Computed values

With r2SCAN meta-GGA, we obtain for the (100) surface of Pd2InSb (Pmma) (10.5 Å film) a work function φ of 4.42 eV.
Calculations on Al4GaBAs6 (Cm) with PET-OMat-S (machine-learned potential) yield a V/N of 21.9 A^3/atom.
Calculations on VLiO3 (C2/c) with DFT (PBEsol) yield a theoretical density of 2.292 g/cc, a mean nearest-neighbour distance of 1.743 Å, a lattice parameter a of 11.05 Å, a b of 11.55 Å, a c of 5.568 Å and a lattice angle β of the conventional cell of 120.2 °. When VLiO3 (monoclinic, C2/c) is measured, the density is 3.0005 g/cm³.
With DFT (PBE), we obtain for rhombohedral NbLiO3(11-20) surface (R3c) (slab thickness = 5.1 Å) an ionization energy of 6.17 eV.
With r2SCAN meta-GGA, we obtain for zinc-blende GaSb (F-43m) an E_form of -0.23 eV/atom. When GaSb (F-43m) is measured, the formation enthalpy is -41.8 kJ/mol (298 K).
With MACE-MPA-0 (machine-learned potential), we obtain for Al substituting for Ge (site 1 of 2) in HfSnGe2O8 (I-4) (1 in 8) a substitution energy E_sub of -2.24 eV.
With rev-vdW-DF2, we obtain for a sheet of AgSb2AlSe5 (P3m1) (2 layers) a D(E) averaged from about 0.2 eV below to about 0.2 eV above EF of 0.220 states/eV per atom.
Calculations on Cd substituting for Al in GaAlN2 (R3m) (1 in 7) with DFT (PBEsol) yield a lattice parameter a of 3.176 Å, a c of 15.45 Å, a mean dopant-site bond length (CN = 4) of 2.183 Å and a volumetric strain based on volume per atom of 3.056 %.
With PBE+D3(BJ), we obtain for a freestanding sheet of MoSeTe (R3m) (2-layer) a mean nearest-neighbour distance of 2.599 Å, a thickness d from the bottommost to the topmost atom of 10.13 Å and an average interlayer distance d of 6.638 Å.
With vdW-DF-cx, we obtain for the (110) surface of BSb (F-43m) (3.7 Å film) (remark: doubtful: it includes the strain energy of another functional's geometry) a surface energy of 1.15 J/m2.
With vdW-DF-C09, we obtain for neutral Si_Nb in NbSiC2 (P63mc) (32-atom host supercell) a D(E) averaged from about 0.4 eV below to about 0.4 eV above EF of 0.365 states/eV per atom.
With DFT (PBEsol), we obtain for Ga2Mg4Ag2Se3S5 (P1) (remark: doubtful) a harmonic average of the effective mass of holes over crystal directions of 1.236 m0.